Calculated properties

Task: estimate the PET-MAD-S 1.6 (machine-learned potential) result for RhBaRbF6 (No. 216) (remark: without LO-TO splitting).
Answer: highest-frequency Γ mode without LO–TO splitting 537 cm-1

Task: estimate the PBEsol result for Cu7W6 (No. 166) (remark: without LO-TO splitting).
Answer: highest-frequency Γ mode without LO–TO splitting 369 cm-1

Task: estimate the SevenNet-l3i5 (machine-learned potential) result for In3Cu3Pd4Ni2 (No. 156) (remark: without LO-TO splitting).
Answer: highest-frequency Γ mode without LO–TO splitting 207 cm-1

Q: What does PET-OMat-S (machine-learned potential) give for AgCo2Nb (No. 225) (remark: without LO-TO splitting)?
A: The highest-frequency Γ mode without LO–TO splitting is 221 cm-1.

Task: estimate the EAM (force field) result for Al5NiCo4 (No. 123) (remark: without LO-TO splitting).
Answer: highest-frequency Γ mode without LO–TO splitting 301 cm-1

Q: What does GFN1-xTB (tight binding) give for MoNb6 (No. 148) (remark: without LO-TO splitting)?
A: The highest-frequency Γ mode without LO–TO splitting is 172 cm-1.

Task: estimate the PET-OMat-S (machine-learned potential) result for Ga2NiFe4 (No. 166) (remark: without LO-TO splitting).
Answer: highest-frequency Γ mode without LO–TO splitting 269 cm-1

Task: estimate the SevenNet-0 (machine-learned potential) result for BaAl2HfO6 (P4/mmm) (remark: without LO-TO splitting).
Answer: highest-frequency Γ mode without LO–TO splitting 945 cm-1